ωB97X-D3(BJ) gives gaseous SnBrI⁻ (doublet, anion of: bromoiodotin) a R_Sn–Br of 2.621 Å, a R_Sn–I of 2.801 Å and a θ(Br–Sn–I) of 97 degrees.
ωB97X-D3(BJ) gives gaseous SnBrI3⁺ (doublet, cation of: bromotriiodotin) a R_Sn–Br of 2.389 Å, a min. Sn-I distance (centre to ligand) of 2.561 Å, a longest center-to-ligand Sn–I distance of 2.676 Å, a minimum bond angle θ(Br–Sn–I) of 112 degrees, a largest angle subtended at Sn by Br and I of 119 degrees and a narrowest I–Sn–I angle of 74 degrees.